Simulation summary

| Crystal | Space group | Case | expt. | Theory | Remark | Result |
|---|---|---|---|---|---|---|
| Sn$_{2}$CdPbS$_{4}$ | No. 12 | - | - | PBEsol | without LO-TO splitting | highest zone-center phonon frequency 242 cm-1 |
| InHgCsCl$_{6}$ | No. 149 | - | - | r2SCAN | without LO-TO splitting | highest zone-center phonon frequency 266 cm-1 |
| Ra$_{4}$As$_{3}$PH$_{4}$ | No. 160 | - | - | PBEsol | - | bulk modulus 30 GPa |
| FeSi (iron monosilicide) | No. 221 | +2% biaxial strain in the (111) plane, other dimensions held | - | PET-MAD-S 1.6 (machine-learned potential) | - | lowest optical phonon at the zone centre (negative if imaginary) 299.8 cm⁻¹ |
| NaAlVO4 | I-4 | - | - | r2SCAN | without LO-TO splitting | highest zone-center phonon frequency 874 cm-1 |
| MgSnO$_{3}$ (magnesium metastannate) | No. 63 | - | - | WC | - | volume 11.2 Å³/atom |
| Sc4Se3STe2 | C2 | +2% biaxial strain in the (010) plane, other dimensions held | - | HSE06 | - | computed band gap 1.69 eV |
| LiCuLa$_{2}$Si$_{2}$ | No. 38 | - | - | r2SCAN | - | density of states within about 0.4 eV of the Fermi level 0.272 states/eV per atom; highest zone-centre vibration of the computed cell 460.5 cm⁻¹ |
| Ga$_{3}$P$_{2}$As | No. 31 | - | - | PET-OMAD-S (machine-learned potential) | - | elastic Debye temperature 366.4 K |
| AuScGe | No. 216 | - | - | HSE06 | - | computed band gap 0.50 eV |
| CuZr$_{6}$P$_{2}$ | No. 189 | - | - | MS2 | doubtful: it includes the strain energy of another functional's geometry | formation energy -0.78 eV/atom |
| CdPb$_{6}$STe$_{6}$ | No. 160 | +1.5% biaxial strain in the (0001) plane | - | HSE06 | - | computed band gap 1.00 eV |
| Cd4SSeTe2 | Cm | - | - | r2SCAN | - | mean electron effective mass 0.10 m_e |
| Zn$_{2}$AgLa | No. 225 | - | - | LDA | - | density of states within about 0.2 eV of the Fermi level 0.373 states/eV per atom; mean Fermi velocity 4.953 10⁵ m/s |
| GaAuHf | No. 216 | - | - | MACE-MPA-0 (machine-learned potential) | - | highest zone-centre vibration of the computed cell 171.6 cm⁻¹ |
| Al$_{2}$AgPdTi$_{2}$ | No. 187 | - | - | PBEsol | - | computed band gap 0.00 eV |
| TaGe | No. 63 | - | - | LDA | - | density of states within about 0.2 eV of the Fermi level 0.630 states/eV per atom |
| ScFeO3 | R-3c | - | - | PBEsol | doubtful | volume 9.3 Å³/atom |
| NbTaN$_{2}$ | No. 51 | - | - | vdW-DF-cx | - | computed band gap 0.00 eV |
| Hf3Ta2NbC6 | P-3m1 | - | - | r2SCAN | - | phonon-limited resistivity at 300 K 20.4 μΩ cm |
| W2RuNi | Pmm2 | -1% uniaxial strain along [001] | - | r2SCAN | - | volume 13.9 Å³/atom |
| PbSnHf$_{4}$As$_{6}$ | No. 121 | +0.8% biaxial strain in the (100) plane | - | PBEsol | - | lattice constant c 16.50 Å; density 10.19 g/cm³; mean distance to the nearest neighbour 2.758 Å; shortest distance from Sn to its first shell of neighbours 2.697 Å; longest distance from Sn to its first shell of neighbours 3.006 Å; strain normal to the (100) plane -0.268 % |
| Zr$_{3}$GeSn$_{2}$ | No. 156 | - | - | r2SCAN | - | lowest optical phonon at the zone centre (negative if imaginary) 14.43 cm⁻¹ |
| Ga$_{2}$O$_{3}$ (gallium(III) oxide) | No. 62 | - | Ga2O3 (α (corundum type), R-3c): density 6.4762 g/cm³ (297 K, X-ray density) | r2SCAN | doubtful: the cells may differ in a second way, such as a distortion that only some of them made, so their differences needn't come from the stated change | density 5.374 g/cm³; lattice constant c 14.31 Å |